| Compound | System | Theory | Remark | Result |
|---|---|---|---|---|
| rock-salt MgO with 1 B for Mg and 1 N for O in 16 formula units | lowest arrangement found, stress-free, space group Cm, pseudocubic axes a ≤ b ≤ c, single domain at 0 K and fixed strain | DFT (LDA) | not checked against measurements; r2SCAN+rVV10 misses the rise in permittivity seen in real (Be,Mg)O films | permittivity between fields of ±1 MV/cm (along c) 9.92; polarization induced by 1 MV/cm (along c, in the stiffer sense) 0.79 μC/cm²; energy density stored at 1 MV/cm (along c, in the stiffer sense) 0.39 J/cm³; polarization induced by 1 MV/cm (along c, in the softer sense) 0.79 μC/cm²; energy density stored at 1 MV/cm (along c, in the softer sense) 0.40 J/cm³ |
| Ca-alloyed rock-salt BaO containing 4 Ca in place of Ba per 16 formula units | single quasirandom supercell, lattice fixed at its zero-stress parameters, P1 symmetry, a ≤ b ≤ c in pseudocubic notation, single-domain state at 0 K | r2SCAN+rVV10 with PBEsol's Born charges and ε∞ | not checked against measurements; the cell is polar, so this may be a frozen ferroelectric's response | permittivity between fields of ±1 MV/cm (along a) 56.6; polarization induced by 1 MV/cm (along a, in the stiffer sense) 4.03 μC/cm²; energy density stored at 1 MV/cm (along a, in the stiffer sense) 1.91 J/cm³; polarization induced by 1 MV/cm (along a, in the softer sense) 5.81 μC/cm²; energy density stored at 1 MV/cm (along a, in the softer sense) 3.06 J/cm³ |
| anatase polymorph of TiO2 with 4 Zn and 8 Ta incorporated substitutionally at Ti sites for every 12 formula units | most stable configuration found, cell and ions fully relaxed, P-1 symmetry, ideal anatase axes (a ≤ b), single-domain response at fixed strain, T = 0 K | r2SCAN+rVV10 with PBEsol's Born charges and ε∞ | this method missed its lab check | permittivity between fields of ±1 MV/cm (along b) 25.4; polarization induced by 1 MV/cm (along b) 2.16 μC/cm²; energy density stored at 1 MV/cm (along b) 1.08 J/cm³ |
| Sr5Zr4O13 (Ruddlesden-Popper) | Cmc2_1 relaxed to zero stress, ideal-RP-cell axes with a ≤ b, single domain, constant strain, 0 K | DFT (LDA) | not checked against measurements | permittivity between fields of ±1 MV/cm (along b) 30.3; polarization induced by 1 MV/cm (along b, in the stiffer sense) 2.58 μC/cm²; energy density stored at 1 MV/cm (along b, in the stiffer sense) 1.29 J/cm³; polarization induced by 1 MV/cm (along b, in the softer sense) 2.60 μC/cm²; energy density stored at 1 MV/cm (along b, in the softer sense) 1.30 J/cm³ |